Crystal, Symmetry, System, Functional, Remark, Result
W substitution for Mo at the (114)[1-10] symmetric tilt GB in C11b-type MoSi2, -, "preferred segregation site, areal solute density 1/0.81 nm⁻²", r2SCAN meta-GGA, -, distance from the W solute to the nearest Si atom 2.53 Å; distance from the W solute to the nearest Mo atom 3.11 Å; Bader charge on the W solute atom 0.20 e; Hirshfeld magnetic moment of the W solute 0.00 Bohr magnetons; W solute Voronoi volume 14.3 Å3
reaction Pt(CH2CHCH2)2(g) + O3(g) → Pt(s) + 2 CH2CCH2(g) + O2(g) + H2O(g), -, -, optB88-vdW//rev-vdW-DF2, "this method missed its lab check, putting depositions too far uphill", ΔE_elec of reaction -2.02 eV; Gibbs free energy of reaction at 200 °C and 1 bar partial pressure of each gas -3.76 eV; Gibbs free energy of reaction at 300 °C and 1 bar partial pressure of each gas -4.09 eV; Gibbs free energy of reaction at 400 °C and 1 bar partial pressure of each gas -4.42 eV
Ga at the Cu Σ3 (112)[1-10] symmetric tilt GB (fcc), -, areal solute density 1/0.63 nm⁻², r2SCAN meta-GGA, not checked against measurements, "FS segregation energy with the solute staying at the site exposed by cleavage, substitutional site in bulk Cu as zero (negative = bound) -0.46 eV"
silicon carbide, "P63mc, hexagonal", "substitutional Sc on the Si site at the C core of the basal 90° Shockley partial dislocation, 4H polytype, Burgers vector 1/3⟨1-100⟩, line along ⟨11-20⟩, glide plane (0001), core structure: glide set, with the single-period reconstruction, one defect per 12.3 Å of line", HSE06 on r²SCAN geometries, the same calculation in r2SCAN missed its lab check in Si, "segregation energy to the dislocation for charge state -1, sign chosen so that positive means attraction 1.16 eV; segregation energy to the dislocation for charge state 0, sign chosen so that positive means attraction 2.08 eV"
HF2⁻-mediated Mo–O bond scission in the MoO3 model cluster MoO2(OH)-OMoO2OH in water, -, "etchant at 1 mol/L, no additional explicit waters, path with prior binding of the new group to the metal", ωB97M-V/SMD//B3LYP-D4, "this method missed its lab check; another path, with a much lower barrier, may be taken instead; the metal has fewer neighbors than in many solids, so may react far more easily than its film; the metal may hold too few waters; with so few waters the barrier may be far off; ωB97M-V's barriers on metals are below measured ones; forms with a further bridge, which can be much lower, were left out", activation free energy at 25 °C (largest rise from the reactants or any earlier minimum) 11.3 kJ/mol; log10 of the pseudo-first-order Eyring rate constant per bond in s⁻¹ at 25 °C and 1 mol/L etchant 10.8
"zinc and tungsten co-doped tetragonal-phase Hf0.5Zr0.5O2 (P42/nmc), at 6.25% and 6.25% of cation sites, respectively", -, "zero external stress, random alloy modelled by one Hf14Zr14Zn2W2O64 SQS", r²SCAN+rVV10, "not checked against measurements; the tetragonal cell is distorted, and is tetragonal only on average; the cell is held, and may deform if free", average high-frequency dielectric constant ε_∞ 4.97
InP(110) at zero adsorbate coverage, -, "etch step *PH2 + *PH → *P + PH3(g) (PH3 forming from PH2 and a neighbouring PH; once the site has reacted with 3 HCl), 1.47 nm² surface cell", RPBE//r²SCAN+rVV10, not checked against measurements; a better way to the gas may need less; a higher saddle may lie on the way; the initial surface may have a lower form; the reference surface relaxed to a lower form; the saddle covers only a later part of the step, "overall activation energy with desorption included, taken as the largest climb from any state to a later one 0.84 eV"
Ge(001)-2x1:H, -, "reaction SiH2Cl2(g) + H* → SiH2Cl* + HCl(g) (exchange with a surface group; the molecule's Si atom gives one of its own H atoms to the leaving group, and takes the surface's) at a surface Sn atom next to Ge, 2.56 nm² surface cell", transition-state theory on ωB97M-V//r²SCAN+rVV10, not checked against measurements, "log10 of the rate in s⁻¹ per unoccupied site for gas-phase reactant at 1 Torr crossing the barrier at 300 °C -11.2; log10 of the rate in s⁻¹ per unoccupied site for gas-phase reactant at 1 Torr crossing the barrier at 400 °C -9.1; log10 of the rate in s⁻¹ per unoccupied site for gas-phase reactant at 1 Torr crossing the barrier at 500 °C -7.5; log10 k (s⁻¹) for barrier crossing from the adsorbed state, 300 °C -2.8; log10 k (s⁻¹) for barrier crossing from the adsorbed state, 400 °C -0.4; log10 k (s⁻¹) for barrier crossing from the adsorbed state, 500 °C 1.4"
cubic BN (F-43m) with Si on 1.56% of the B sites (1.3×10²¹ cm⁻³), -, "periodic array of neutral dopants, at the undoped r2SCAN lattice, no spin-orbit coupling", LAK on r²SCAN geometries, the same calculation in HSE06 missed its lab check, "calculated bandgap shift upon doping, measured between the host-like band edges -0.145 eV"
Si–Si bond cleavage by aqueous OH⁻ at the (111)-like SiH-Si corner site of the H-terminated Si10 cage cluster, -, "explicit solvation by 3 further H2O, 1 mol dm⁻³ etchant, by an associative mechanism", ωB97M-V/SMD//B3LYP-D4, this method missed its lab check; the change with temperature is unreliable, activation free energy at 80 °C (largest rise from the reactants or any earlier minimum) 67.9 kJ/mol; log10 of the pseudo-first-order Eyring rate constant per bond in s⁻¹ at 80 °C and 1 mol/L etchant 2.8
gallium arsenide, "F-43m, cubic", "cadmium on the gallium sublattice at the As-core 90° Shockley partial dislocation, Burgers vector 1/6⟨112⟩, line along ⟨110⟩, glide plane (111), core structure: glide set, with the double-period reconstruction, one defect per 16.0 Å of line", r2SCAN meta-GGA, -, "nearest-neighbor distance of Cd in bulk, q = -1 2.58 Å; Löwdin atomic charge on Cd in the bulk (q = -1) 1.29 e"
clean germanium (001) surface with a 2×1 reconstruction, -, "reaction H2Se(g) → SeH* + H* (dissociative adsorption) at the two atoms of one dimer (bare Ge and bare Ge), 2.56 nm² surface cell", r²SCAN+rVV10, -, transition-state interatomic distance of the Se–Ge bond made in the reaction 2.58 Å; transition-state interatomic distance of the H–Ge bond made in the reaction 2.02 Å; d(Se–H) at the TS (bond cleaved) 1.66 Å; lower bound on the TS imaginary frequency 344 cm^-1